Simulation summary

1. monoclinic C4H6B12Cs2I12N2 [C2/m, no. 12]: DFT-r2SCAN electronic band gap at the r2SCAN level without SOC 2.18 eV
2. monoclinic IrSbSe4 [C2/m, no. 12]: DFT-r2SCAN electronic band gap at the r2SCAN level without SOC 0.65 eV
3. HgSiF6 [R-3]: DFT-r2SCAN electronic band gap at the r2SCAN level without SOC 3.74 eV
4. CdIn4As4S [R3m]: DFT-r2SCAN electronic band gap at the r2SCAN level without SOC 0.19 eV
5. CuScSnSeS2 [Cmcm]: DFT-r2SCAN electronic band gap at the r2SCAN level without SOC 0.81 eV
6. hexagonal RbAgBrF [P-6m2, no. 187]: DFT-r2SCAN electronic band gap at the r2SCAN level without SOC 1.76 eV
7. monoclinic RbPbYO3 [P2_1/m, no. 11]: DFT-r2SCAN electronic band gap at the r2SCAN level without SOC 3.23 eV
8. NaCuHfSeS2 [Cmcm]: DFT-r2SCAN electronic band gap at the r2SCAN level without SOC 0.70 eV
9. BaCaZnBi2 [Cmc21]: DFT-r2SCAN electronic band gap at the r2SCAN level without SOC 0.26 eV
10. InAl7N8 [Cm]: DFT-r2SCAN electronic band gap at the r2SCAN level without SOC 3.78 eV
11. rhombohedral Rb3TeO3F3 [R3, no. 146]: DFT-r2SCAN electronic band gap at the r2SCAN level without SOC 3.51 eV
12. Sr5Bi3F [I4/mcm]: DFT-r2SCAN electronic band gap at the r2SCAN level without SOC 0.53 eV
13. trigonal Cs3BaPb2F9 [P-3m1, no. 164]: DFT-r2SCAN electronic band gap at the r2SCAN level without SOC 4.35 eV
14. La3As5O12 [I-43m]: DFT-r2SCAN electronic band gap at the r2SCAN level without SOC 3.34 eV
15. monoclinic SrTi(PO4)2 [C2/m, no. 12]: DFT-r2SCAN electronic band gap at the r2SCAN level without SOC 3.04 eV; vs measured: SrTi(PO4)2 (phase not stated): optical gap = 3.6 eV (UV absorption edge, UV-Vis absorption)
16. monoclinic Rb2ThO3 [C2/m, no. 12]: DFT-r2SCAN electronic band gap at the r2SCAN level without SOC 3.97 eV